Simulation summary

BH2(ads) on Ir(111) with an initial acetylacetonate coverage of 1.9 per nm², 1.61 nm² cell, acac: acetylacetonate | r2SCAN+rVV10//rev-vdW-DF2 (remark: the same calculation in rev-vdW-DF2 missed its lab check on clean surfaces) | formation energy (against BH3(g) and H2(g)): -2.50 eV